Calculated properties

With r²SCAN, we obtain for the Ni<sub>Hf</sub> defect in monoclinic hafnium dioxide [P2<sub>1</sub>/c, No. 14] a m<sub>loc</sub>(Ni), q = -1, PAW-sphere projection of 0.95 Bohr magnetons, a m<sub>loc</sub>(Ni), q = -2, PAW-sphere projection of 1.67 Bohr magnetons and a m<sub>loc</sub>(Ni), q = -3, PAW-sphere projection of 0.95 Bohr magnetons.

With r²SCAN, we obtain for the Ni<sub>Sc</sub> defect in ordered Sc<sub>0.125</sub>Al<sub>0.875</sub>N [Cm, No. 8] (ordered phase of the alloy) a m<sub>loc</sub>(Ni), q = +1, PAW-sphere projection of 1.29 Bohr magnetons, a m<sub>loc</sub>(Ni), q = 0, PAW-sphere projection of 1.78 Bohr magnetons, a m<sub>loc</sub>(Ni), q = -1, PAW-sphere projection of 1.55 Bohr magnetons and a m<sub>loc</sub>(Ni), q = -2, PAW-sphere projection of 0.95 Bohr magnetons.

With r2SCAN+rVV10, we obtain for the Ni<sub>Ga</sub> defect in zincblende gallium antimonide (remark: this charge state isn't settled) a m<sub>loc</sub>(Ni), q = 0, PAW-sphere projection of 0.66 Bohr magnetons and a m<sub>loc</sub>(Ni), q = -2, PAW-sphere projection of 0.50 Bohr magnetons.

With r²SCAN, we obtain for the Ni<sub>Si</sub> defect in 4H-silicon carbide [P6<sub>3</sub>mc, No. 186] (lattice site of multiplicity 2 and Wyckoff letter b, bonded to 4 C, bond lengths averaging 1.89 Å) a m<sub>loc</sub>(Ni), q = 0, PAW-sphere projection of 1.04 Bohr magnetons, a m<sub>loc</sub>(Ni), q = -1, PAW-sphere projection of 1.49 Bohr magnetons and a m<sub>loc</sub>(Ni), q = -2, PAW-sphere projection of 1.29 Bohr magnetons.